Computed values

## UO2Cl2 (space group Pnma)
r2SCAN+U results
magnetization M: 0.00 Bohr magnetons per atom

## LiYCu2P2 (space group P-3m1)
r2SCAN meta-GGA results
magnetization M: 0.00 Bohr magnetons per atom

## HoLiO2 (space group No. 14)
r2SCAN+rVV10 results
remark: 4f moments left out
magnetization M: 0.00 Bohr magnetons per atom

## H6Li2MnO6 (space group No. 159)
r2SCAN+rVV10 results
remark: the magnetic order is undecided
magnetization M: 0.20 Bohr magnetons per atom

## Ba2CoO6Ru (space group No. 12)
r2SCAN+U results
magnetization M: 0.00 Bohr magnetons per atom

## AuGe3Sr (space group No. 107)
r2SCAN meta-GGA results
magnetization M: 0.00 Bohr magnetons per atom

## NiP4Si3 (space group No. 215)
r2SCAN meta-GGA results
magnetization M: 0.00 Bohr magnetons per atom

## B11K3Mg2P14 (space group No. 4)
r2SCAN+rVV10 results
magnetization M: 0.00 Bohr magnetons per atom

## AsFe3 (space group No. 194)
r2SCAN meta-GGA results
magnetization M: 2.04 Bohr magnetons per atom

## La2MnO6Po (space group No. 225)
PBE+U results
magnetization M: 0.49 Bohr magnetons per atom

## BrCl4Cu5 (space group No. 82)
DFT (PBE) results
magnetization M: 0.00 Bohr magnetons per atom

## LaN3Ta (space group No. 47)
r2SCAN meta-GGA results
magnetization M: 0.00 Bohr magnetons per atom

## FLuO (space group No. 216)
r2SCAN+rVV10 results
magnetization M: 0.00 Bohr magnetons per atom

## GeO6Si2 (space group No. 96)
r2SCAN meta-GGA results
magnetization M: 0.00 Bohr magnetons per atom

## LaNi5Si3 (space group No. 63)
r2SCAN meta-GGA results
magnetization M: 0.00 Bohr magnetons per atom

## BeGa2S4 (space group No. 62)
r2SCANh results
magnetization M: 0.00 Bohr magnetons per atom